At the r2SCAN meta-GGA level, BiSn$_{4}$V$_{15}$O$_{48}$ (P1, triclinic) shows a theoretical density of 3.64 g/cc, a formation energy ΔE$_{cp}$ relative to the most competing phases of 70 meV per atom and a cohesive energy of the solid of 5.47 eV per atom.
At the r2SCAN (on a learned potential's structures, which DFT didn't relax again where its forces were small, with any size correction from that potential's own relaxations) level, rock salt nickel(II) oxide shows an O vacancy migration barrier along the lowest-energy path of 2.98 eV.
At the r2SCAN meta-GGA level, IrCu$_{2}$Zn (P4/nmm, tetragonal) shows a net magnetization of 0.0 μ_B/atom.
At the r2SCAN meta-GGA level, Na$_{3}$OF (Pnma, orthorhombic) shows a net magnetization of 0.0 μ_B/atom.
According to r2SCAN+rVV10, Sc$_{11}$Te$_{16}$ (C2/m, monoclinic) has a formation enthalpy of -1.4 eV per atom.
According to r2SCAN meta-GGA, the (0 6 1) face of VW (Cmmm, orthorhombic) has a surface energy of 3.5 J/m2.
At the r2SCAN meta-GGA level, CsPd12Ag3S2 (P-3) shows a theoretical density of 8.82 g/cc, a cohesive energy of the solid of 3.76 eV per atom and an electronic density of states at the Fermi level N(E$_{F}$) of 0.781 per eV per atom.
At the OFR2 level, MnRuAl$_{2}$ (Fm-3m, cubic) shows a net magnetization of 0.0 μ_B/atom.
At the r2SCAN+rVV10 level, Cs2K2MgIn2As4 (Pccm) shows a shear modulus of elasticity of 10 GPa and a Young's modulus (Y) of 26 GPa.
At the DFT (PBEsol) level, Sr2MgRuSi2 (P4/nmm) shows a bulk modulus B$_{0}$ of 52 GPa.
According to r2SCAN meta-GGA, Sr$_{2}$PtO$_{4}$ (I4$_{1}$/acd, tetragonal) (elements: metals) has a formation energy of the most stable exchange antisite pair of 4.90 eV.
According to GW (G0W0 from r2SCAN), Pb$_{2}$MgNb$_{2}$O$_{10}$ (P2$_{1}$, monoclinic) (start: r²SCAN) has a calculated bandgap of 1.8 eV.